When C–O bond cleavage in chemisorbed CO, leaving C and O adatoms on Mo(111) is calculated with r2SCAN+rVV10//rev-vdW-DF2 (remark: not checked against measurements), the reaction energy for separately adsorbed reactants and products is -0.99 eV.
We ran r2SCAN+rVV10 on the reaction SiH3(NiPr2) → SiH3* + NiPr2* (dissociative adsorption) on Ru(0001) surface, no adsorbates or surface termination groups (surface cell area 1.01 nm²) (remark: not checked against measurements; other bonds change too) and found that its energy change on going from the separated reactants to the product is -3.17 eV.